Relaxed structures from a DFT study of the gas-phase ligand exchange HfCl4 + BBr3 → HfBrCl3 + BBr2Cl

They can include metastable forms and fragments. Learned potentials proposed many of the starting structures.

An intermediate (1 B, 3 Br, 4 Cl and 1 Hf atoms, singlet), relaxed in ωB97X-D3(BJ):
9
pbc="F F F"
Hf 1.03 0.588 -0.322
Cl 0.712 2.824 -0.852
Cl 2.207 -0.238 -2.14
Cl 2.624 0.684 1.361
Cl -0.953 0.687 1.489
Br 0.262 -1.972 0.493
B -1.416 -0.801 0.45
Br -3.034 -1.694 0.984
Br -1.432 -0.078 -1.465
